| Formula | Space group | Theory | Magnetic moment [μB/atom] |
|---|---|---|---|
| Be2CaEuO4 | I-4 | r²SCAN | 0.88 |
| FeH2MnO4 | Pmn21 | r²SCAN | 0.00 |
| manganese orthoborate | Cc | r²SCAN+U | 0.00 |
| BaBi2Pb | P4/mmm | r²SCAN+rVV10 | 0.00 |